Calculated properties

r2SCAN+rVV10 run on Si2N2O in the amorphous state, one Kr atom, at one cell's bottleneck, in a ring of 6 Si, 2 N and 4 O atoms, centred 1.98 Å from the nearest atom of the undisturbed glass, closest contact Kr to N 2.44 Å, at the transition state (remark: a learned potential made the glass) finished: maximum guest harmonic frequency in the frozen-host approximation = 280 cm⁻¹, 2nd highest harmonic normal-mode frequency of the gas species with the glass network fixed = 190 cm⁻¹
rev-vdW-DF2 run on the reaction CH3N* → CH3* + N* on Mo(321) (remark: not checked against measurements) finished: reaction energy with each species adsorbed separately = -0.67 eV
a collision-limit estimate on CCSD(T)//PBE0-D3(BJ) run on the gas-phase reaction SbMe2I → SbMe2 + I (remark: not checked against measurements) finished: log10 of the upper limit to the high-pressure-limit rate constant (s⁻¹) at 200 °C = -9.1, log10 of the upper limit to the high-pressure-limit rate constant (s⁻¹) at 300 °C = -4.8, log10 of the upper limit to the high-pressure-limit rate constant (s⁻¹) at 400 °C = -1.7
HSE06 on r2SCAN geometries run on amorphous multicomponent oxide with In, Ga and Zn cations in a mole ratio of 1:3:6, Zn atom (bonded to 4 O at 1.88 to 2.04 Å), non-defective cell, melt-quench realization 3 (remark: such values missed their lab check; a learned potential made the glass; the sign means little, as η is near 1) finished: C_Q (e²qQ/h) of ⁶⁷Zn = -23.4 MHz
HSE06 hybrid DFT run on alpha-quartz SiO2 (space group #154), complex formed by a native O interstitial and C incorporated on the Si sublattice, charge +1, spin 1/2, about C1 symmetry, nucleus: Si with 4 O at 1.60 to 1.61 Å, 3.51 Å from the atom with the most spin finished: Voronoi atomic spin population ρ = 0.000 electrons
rev-vdW-DF2 run on In_3 on monolayer h-BN, most stable structure located, not reacted with the substrate (remark: the same calculation in r2SCAN+rVV10 missed its lab check) finished: island binding energy per atom with respect to well-separated adatoms (> 0 if bound) = 0.84 eV, E_(N−1) + E1 − EN (adsorbed clusters and isolated adatom) = 1.27 eV, cohesive energy per atom of the adsorbed cluster, including its bonding to the surface, vs. free atoms (positive = bound) = 1.13 eV
B3LYP-D4/C-PCM run on third transition state in the aqueous cleavage of the Y-O bond of Y(OH)2(H2O)-OSi(OH)3 (a cluster model of a silicate of Y) by HF2⁻, 3 further explicit waters, etchant at 1 mol/L, a path on which the metal first binds the new group; at this point: 2 H transfers finished: Y–O_LG distance (LG: leaving group) = 2.440 Å, magnitude of the unstable-mode frequency = 878 cm⁻¹
HSE06 on r2SCAN geometries run on amorphous In-Ga-Zn oxide (In:Ga:Zn = 2:2:1), In atom (bonded to 6 O; 3.89 Å from the defect) at interstitial H (charge -1; as H on metal; nearest metals In at 1.8 Å, In at 1.9 Å, Ga at 2.7 Å, Ga at 3.2 Å and In at 3.4 Å) (remark: such values missed their lab check, which had only other elements; a learned potential made the glass; usually not the lowest form at this charge; the sign means little, as η is near 1) finished: ¹¹⁵In nuclear quadrupole coupling constant (C_Q) = 164 MHz
ωB97M-V//ωB97X-D3(BJ) run on gas-phase unimolecular decomposition of the WSF4 cation to WSF3 + F⁺ (remark: not checked against measurements) finished: ΔE_diss(0 K) = 11.71 eV
HSE06 on r2SCAN geometries run on amorphous In-Ga-Zn oxide (In:Ga:Zn = 4:2:3), O atom (bonded to 2 In and 1 Zn; 2.93 Å from the defect) at an O vacancy holding two H (charge +2; as one H on metal and a hydroxyl; the missing O was bonded to 4 In; nearest metals In at 2.1 Å, In at 2.3 Å, In at 2.6 Å, In at 2.6 Å and In at 3.3 Å) (remark: such values missed their lab check; a learned potential made the glass) finished: C_Q (e²qQ/h) of ¹⁷O = 5.79 MHz
r2SCAN meta-GGA run on 4H-SiC, complex formed by F incorporated on the C sublattice and B incorporated on the Si sublattice, 4H polytype, charge 0, Cs symmetry, local vibrational mode: the 2nd highest of 2, mainly a stretch of Si-F, in a phonon gap finished: fractional contribution to the mode kinetic energy from a C atom in the neighbourhood of the defect = 0.27, mode kinetic energy fraction on the defect F = 0.18, fraction of the mode's kinetic energy on a Si atom 1.64 Å from the defect's F atom = 0.12, squared amplitude of the normalised mass-weighted eigenvector on a C atom 1.64 Å from the defect B, larger of 2 such values = 0.05, kinetic energy fraction of the mode localized on the smaller contributor of the 2 C neighbors at 1.64 Å from the defect B = 0.05, fraction of the mode's kinetic energy on a C atom 1.66 Å from the defect's B atom = 0.04
B3LYP-D4/C-PCM run on first intermediate in the aqueous oxidation of the Si-H bond of Si(SiH3)2(OH)-H (a cluster model of silicon) by peracetic acid, 3 further explicit waters, etchant at 1 mol/L, multistep oxidation; at this point: adduct finished: Si–H_LG distance (LG: leaving group) = 1.487 Å
r2SCAN meta-GGA run on P42/nmc tetragonal ZrO2, Y on 6.25% of cation sites, compensating O vacancies on 1.56% of O sites, coherent with the (001) plane of the polar phase at +2% biaxial strain, in its own most stable orientation, one SQS supercell (Zr30Y2O63) (remark: not checked against measurements; the tetragonal cell is distorted, and is tetragonal only on average) finished: shortest lattice parameter of the pseudocubic cell = 5.118 Å, intermediate pseudocubic lattice parameter = 5.189 Å, pseudocubic long-axis length = 5.401 Å
RPBE//rev-vdW-DF2 run on the reaction Rh(MeCp)(chd)* + O* → Rh(chd)* + cyclo[C(CH3)(O)CHCHCHCH]* on Rh(211), chd: 1,3-cyclohexadiene (remark: the barrier may be too low, as DFT didn't follow the whole path; only an estimate, as no saddle converged) finished: ΔE‡ from the separately adsorbed reactants = 1.13 eV
harmonic transition-state theory on RPBE//rev-vdW-DF2 run on AlHF2(ads) → AlF2(ads) + H(ads) on IrAl(110) with mixed Al/Ir termination (remark: a bond is so stretched that an adsorbate may be little more than its pieces) finished: lg(k_fwd/s⁻¹) at 200 °C = 11.7, lg(k_fwd/s⁻¹) at 300 °C = 11.9, lg(k_fwd/s⁻¹) at 400 °C = 12.2
harmonic transition-state theory on rev-vdW-DF2 run on bond scission of adsorbed RuH(PF3) that gives RuH* and PF3* on the Al-terminated (100) surface of RuAl (remark: this method missed its lab check on barriers; an adsorbate has partly split) finished: log10 of the backward rate constant in site⁻¹ s⁻¹ at 300 °C and unit coverages = 0.0
GGA-PBEsol run on bare AlN(10-10), band of the symmetric C-H stretch of CH3 bonded to Al and Si (one mode per cell) at the reacting site after the step SiMe3(NMe2) → SiMe3* + NMe2*, in-plane cell area of 0.9 nm² (remark: not checked against measurements; the product may have lower forms; rough, from few k-points) finished: IR intensity per cell summed over both in-plane directions = 8.7 km/mol
CCSD(T)//PBE0-D3(BJ) run on gas-phase reaction SiH3(OPh) → SiH3 + OPh (remark: not checked against measurements) finished: bond-breaking enthalpy at 298 K = 387.2 kJ/mol
scalar-relativistic PBE0 run on isolated neutral Mg–Sr atom pair, lowest state found, referenced to the free atoms (remark: not checked against measurements) finished: interatomic potential at 3 Å = 0.512 eV, interatomic potential at 3.25 Å = 0.152 eV, interatomic potential at 3.5 Å = -0.032 eV, interatomic potential at 3.75 Å = -0.115 eV
r2SCAN (VASP) run on InP (space group #216), S_P at the (111) intrinsic stacking fault, net charge +1 e finished: sulfur Bader net charge at the nearest site to the fault plane = -0.9 e, d_min(S–In) at the site closest to the fault plane = 2.666 Å, off-site shift Δr(S) at the site closest to the fault = 0.00 Å, sulfur Bader net charge away from the fault (bulk-like site) = -0.9 e, shortest S–In bond length far from the fault = 2.665 Å, off-site shift Δr(S) at a site remote from the fault = 0.00 Å
optB88-vdW//rev-vdW-DF2 run on reaction Ni(CH2CHCH2)(Cp)* → Ni(CH2CHCH)(Cp)* + H* on Al/Ni-terminated NiAl(110) precovered with 2.1 CH2CHCH2 per nm², in-plane cell area 0.94 nm² (remark: the same calculation in rev-vdW-DF2 missed its lab check on clean surfaces' barriers) finished: Ea from the adsorbed reactant = 1.45 eV, TS energy vs. gas-phase reactant = 0.56 eV, transition-state energy relative to that on the clean surface, both referenced to the gas phase = 0.19 eV
r2SCAN+rVV10//rev-vdW-DF2 run on Co(0001) with adsorbed CCHCHO (remark: the same calculation in rev-vdW-DF2 missed its lab check) finished: formation energy w.r.t. CH4(g) + H2O(g) + H2(g) = 4.28 eV
RPBE on rescaled rev-vdW-DF2 geometries run on subsurface interstitial P under the Ni-terminated δ-Ni2Si(100) surface, axes b < a < c, 1.9 P atoms/nm², most stable site up to 2.15 Å deep (remark: the same calculation in rev-vdW-DF2 missed its lab check on pure metals; the clean slab may be magnetic; a host atom moved far off its site) finished: E_abs(P) vs. PH3(g) − 3/2 H2(g) (exothermic if < 0) = 0.10 eV
HSE06 on r2SCAN geometries run on amorphous indium-gallium oxide (1:1 In:Ga), Ga atom (neighbours O at 1.86, 1.87 and 1.87 Å; nearest metal Ga at 2.80 Å; 1.91 Å from the defect) with the most spin in its sphere at an O vacancy (charge +1; the missing O was bonded to 1 In and 2 Ga; nearest metals Ga at 1.9 Å, Ga at 2.0 Å, In at 2.5 Å, In at 2.9 Å and Ga at 3.2 Å) (remark: a learned potential made the glass; it may ionize in a larger cell; this form is never the stable one in HSE06) finished: integrated s spin density within the atom's PAW sphere = 0.072 electrons, p component of the local spin magnetization in the PAW sphere = 0.085 electrons, net spin of d character in the atom's projector augmented-wave sphere = 0.017 electrons